First-principles data

[PET-OMat-S (machine-learned potential)] YAl2N3 (P-3m1), neutral Al-on-Y antisite, 24-atom cell, from the pure elements: ΔE_f = 0.68 eV
[DFT (PBEsol)] Ge2Sn5Si (R3m): ΔE_f = 0.07 eV/atom
[HSE06@PBE] Ca2NBr (R-3m), (11-20) surface, 5.5 Å film: calculated VBM–CBM gap = 1.49 eV
[DFT-LDA] Sn3SSe5 (Cm), two-dimensional crystal, 1-layer slab (remark: doubtful): CBM depth below vacuum = 5.42 eV
[r2SCAN meta-GGA] Tl3AsSe2S (Cm), (010)-oriented surface, d_slab = 4.8 Å: CBM depth below vacuum = 2.46 eV
[DFT (PBE)] tantalum molybdenum nitride TaMo3N4 (C2/m), substitutional W on the Mo site (WMo) (site 1 of 2), doped with 16.7% tungsten: N(E) within ~0.4 eV of E_F = 0.421 states/eV per atom
[DFT-LDA] A7 Sb, (0001)-oriented surface, d_slab = 11.0 Å (remark: doubtful: the k-mesh, or the interpolation on it, may be too coarse): N(E) within ~0.2 eV of E_F = 0.073 states/eV per atom
[DFT (PBEsol)] rock salt SrSe (Fm-3m), (110)-oriented surface, d_slab = 8.8 Å: surface energy = 0.77 J m-2
[DFT (PBEsol)] chromium boride Cr3B4 (Immm), (100)-oriented surface, d_slab = 5.8 Å (remark: doubtful): surface energy = 4.00 J m-2
[PBE+D3(BJ)] CaH2O2 (P-3m1), sheet, 2 layers: VBM depth below vacuum = 4.82 eV
[DFT (PBEsol)] WCoCuAl (P4mm), (110) surface, 3.9 Å film: average distance from each atom to its closest neighbor = 2.396 Å, separation of the film's two opposite outermost atomic planes = 3.079 Å, shortest interatomic distance d_min = 2.349 Å
[SevenNet-0 (machine-learned potential)] Ge2SbGaTe5 (P3m1), substitutional Si on the Sb site (SiSb), 1 in every 4 substituted (remark: doubtful: it includes the strain energy of another functional's geometry): energy of substitution = 0.67 eV